Simulation summary

Fe7IrO12 in No. 146; r2SCAN with spin-orbit coupling in second variation; r2SCAN m_orb at the site with the largest local moment: 0.032 μ_B